Simulation summary

According to RPBE at r2SCAN's lattice, Na incorporated on the Zn sublattice next to Cu incorporated on the Zn sublattice in wurtzite ZnO (No. 186) (charge -1, Cs symmetry, atom: the defect's Na, with 4 O as neighbours) has an Einstein wavenumber ν̃_E in the stiffest direction with the remaining atoms held fixed of 291 cm⁻¹.

According to PBEsol with a finer k-mesh on r2SCAN+rVV10 geometries, a wurtzite Ga$_{0.67}$Sc$_{0.33}$N(0001) thin film sandwiched between CoAl(110) electrodes under short-circuit conditions (8 cation layers, cation-ordered alloy with the minority species in zigzag chains, CsCl-structured CoAl strained into lattice match with the film, sharp-interface monodomain model) (remark: the same calculation in r2SCAN+rVV10 missed its lab check; the electrode is strained by up to 6.6%; includes any change in the interface's bonding) has a change in electron barrier height on polarisation reversal (pointing away from the electrode minus towards it) of -0.65 eV.

According to r2SCAN, hexagonal GaN (P63mc) with Ti substituting for 6.25% of the Ga atoms (2.7×10²¹ cm⁻³) (periodic array of neutral dopants, at the undoped r2SCAN lattice, a competing form, site symmetry 3m) (remark: not checked against measurements) has an energy relative to the preferred form with site symmetry m of 0.05 eV, a ⟨d$_{NN}$⟩ around Ti of 1.983 angstrom, a smallest first-neighbour distance around titanium of 1.974 angstrom, a longest Ti nearest-neighbor bond length of 2.011 angstrom, a magnitude of the Ti off-centring from the lattice site of 0.03 angstrom and a magnetic moment per dopant atom of 0.90 μB.

According to rev-vdW-DF2, the dissociation of adsorbed CH$_3$CH$_2$OH into adsorbed CH$_2$CH$_2$OH and H on Mo(110) with 1.7 preadsorbed ethylbenzene molecules per nm² (1.75 nm² cell, PhEt: ethylbenzene) (remark: this method missed its lab check on clean surfaces' barriers; the search may have missed a lower arrangement of the layer; any barrier to entering the layer is left out) has a saddle-point energy with respect to the gaseous reactant of -0.03 eV.

At the rev-vdW-DF2 level, N$_2$H$_4$* → NH$_2$NH* + H* on Ru(10-15) with 0.6 p-cymene molecules per nm² preadsorbed (1.69 nm² cell, cymene: p-cymene) (remark: this method missed its lab check on clean surfaces' barriers; the search may have missed a lower arrangement of the layer) shows a forward activation barrier from the adsorbed reactant of 0.61 eV and an E$_a$ of the reverse step, with the products adsorbed apart as the reference of 1.03 eV.

According to PBEsol on HSE06 geometries, H at an interstitial site next to Sn incorporated on the Ga sublattice in wurtzite GaN (charge +1, spin 1/2, about Cs symmetry, nucleus: N with 1 H at 1.03 Å and 3 Ga at 1.97 Å, 2.54 Å from the atom with the most spin) (remark: this charge is never the stable one) has a ¹⁴N isotropic hyperfine coupling constant of 98.6 MHz, a dipolar hyperfine coupling T of ¹⁴N (A∥ = A$_{iso}$ + 2T) of 1.83 MHz, a ¹⁴N nuclear quadrupole coupling constant of 1.38 MHz and a Voronoi spin population of the atom of 0.094 electrons.

At the HSE06 level, Ti incorporated on the Hf sublattice next to P incorporated on the Si sublattice in HfSiO$_4$ (No. 141) (charge -2, spin 1/2, about C1 symmetry, nucleus: P with 3 O at 1.56 to 1.59 Å and 1 Si at 2.30 Å, part of the defect, 2.95 Å from the atom with the most spin) (remark: the isotropic part lacks core polarization) shows a weakest principal phosphorus-31 hyperfine coupling of 0.06 MHz, a ³¹P A-tensor principal component of second-largest magnitude of -0.46 MHz and a ³¹P principal hyperfine coupling constant (largest in magnitude) of 3.00 MHz.

According to HSE06 on r2SCAN geometries, cleavage on the (100) plane of AlSb (aluminum antimonide) (No. 216) (cleavage between adjacent Al and Sb planes spaced 1.54 Å apart) (remark: not checked against measurements; the clean faces are a reconstruction, which may need heat to form; may depend on the slab's thickness) has a relaxed W$_{sep}$ (1×1 cell, total for the two surfaces) of 2.85 J/m2.

At the r2SCAN on r2SCAN+rVV10 geometries level, a surface Rh atom (bonded to H and 9 Rh, and to Al of the adsorbate; 0.1 Å above the adsorbate-free surface's top heavy atom; one of 3 alike) beside intact adsorbed AlH3(NMe3) on bare Rh(111) surface (at a coverage of 1.01/nm²) (remark: partly dissociated, with a bond stretched by over 18%) shows a ground-state Bader charge of Rh of -0.32 e and a q$_{Bader}$(Rh) with the core hole (hole charge included) of -0.37 e.

At the r2SCAN level, a Ga atom (bonded to 4 O; 3.43 Å from the defect) at an O vacancy (charge 0; the missing O was bonded to 3 Ga; nearest metals Ga at 1.5 Å, Ga at 1.6 Å, Ga at 2.4 Å, In at 3.4 Å and Ga at 3.4 Å) in a-InGaO (In:Ga = 1:1) (remark: such values missed their lab check; a learned potential made the glass) shows a quadrupole interaction constant C_Q of the ⁷¹Ga nucleus of 14.6 MHz and an electric-field-gradient (EFG) asymmetry η of 0.68.

At the ωB97M(2) with measured sublimation enthalpies level, the reaction Pt(MeCp)(CH3)3(g) + CH3CH2OH(g) → Pt(s) + cyclo[C(CH2)CHCHCHCH](g) + CH3CHO(g) + 3 CH4(g) (remark: the same calculation in ωB97M-V missed its lab check) shows an enthalpy of reaction at 298 K of -1.11 eV.

At the PBEsol on HSE06 geometries level, N incorporated on the O sublattice next to Cl incorporated on the O sublattice in monoclinic ZrO$_2$ (No. 14) (charge +3, spin 1/2, on the O site with 3 Zr at a mean 2.09 Å and the O site with 3 Zr at a mean 2.09 Å, about C1 symmetry, nucleus: O with 3 Zr at 2.09 to 2.19 Å, 2.68 Å from the atom with the most spin) shows an isotropic part of the ¹⁷O hyperfine tensor of -1.65 MHz, an anisotropic part b of the ¹⁷O hyperfine interaction (A∥ = a$_{iso}$ + 2b) of -4.49 MHz, a ¹⁷O quadrupolar coupling constant C$_Q$ of 0.54 MHz and a Voronoi spin population of the atom of 0.030 electrons.